Simulation summary

Y6AsS5 (space group C2/m) by r²SCAN => calculated band gap 0.00 eV
Zr3B4 (space group Immm) by HSEsol => calculated band gap 0.00 eV
CdZn3S3Te(010) surface (space group Cm), 7.9 Å thick film by r²SCAN => calculated band gap 2.43 eV
NiAs-type MgTe (space group P63/mmc), (11-20) surface, 6.3 Å film by LDA => calculated band gap 0.86 eV [observed: bulk MgTe (phase not stated): band gap = 3.49 eV]
CaO2(001) surface (space group Immm), 13.7 Å thick film by r²SCAN => calculated band gap 2.37 eV
CsNaSb(100) surface (space group I4/mmm), 10.9 Å thick film by r²SCAN => calculated band gap 0.00 eV
CsClF6(11-20) surface (space group R-3), 3.9 Å thick film by HSE06 => calculated band gap 4.31 eV
LaC8 (space group P6/mmm) by HISS+SOC => calculated band gap 0.00 eV
NbVMo3 (space group Cmcm) by optB88-vdW => calculated band gap 0.00 eV
TaWMoSi6(110) surface (space group I4mm), 9.1 Å thick film by MS-B86bl => calculated band gap 0.00 eV
TaNbC(11-20) surface (space group P3m1), 7.8 Å thick film by optB86b-vdW => calculated band gap 0.00 eV
Hf3Zr3GaSb2(10-10) surface (space group P-62m), 19.5 Å thick film by HSE06 => calculated band gap 0.00 eV
Cr2B (space group I4/mcm) by WC => calculated band gap 0.00 eV [observed: band gap = 0 eV (tetragonal, metallic, no gap)]
Nb2WS4Se2 (space group Cm), sheet, 2 layers by r²SCAN => calculated band gap 0.00 eV
BaCu2Al(10-10) surface (space group R-3m), 6.2 Å thick film by LDA => calculated band gap 0.00 eV
La2PtAl (space group R3m) by HSE06 => calculated band gap 0.00 eV